Computed values

[HSE06 hybrid DFT] monoclinic HfO₂ (P2₁/c, No. 14), Tc at the Hf position, charge -1, spin 1, about C1 symmetry, nucleus: O with 1 Tc at 2.00 Å and 2 Hf at 2.04 to 2.07 Å, 2.0 Å from the atom with the most spin: ¹⁷O HFC principal value A_ii (lowest in magnitude) = -0.68 MHz, ¹⁷O HFC principal value A_ii (second largest in magnitude) = 4.98 MHz, ¹⁷O A-tensor eigenvalue of largest magnitude = -7.91 MHz, core-polarisation term of the isotropic ¹⁷O HFCC = 2.65 MHz
[HSE06 hybrid DFT] beta-Ga2O3 (C2/m), Ca on Ga's site next to interstitial Ga, charge +1, spin 1/2, on the Ga site with 6 O at a mean 2.00 Å, about C1 symmetry, nucleus: O with 3 Ga at 1.82 to 1.84 Å, 1.82 Å from the atom with the most spin (remark: this charge is never the stable one): ¹⁷O HFC principal value A_ii (lowest in magnitude) = -75.3 MHz, ¹⁷O HFC principal value A_ii (second largest in magnitude) = -75.3 MHz, ¹⁷O A-tensor eigenvalue of largest magnitude = -99.1 MHz, core-polarisation term of the isotropic ¹⁷O HFCC = 4.92 MHz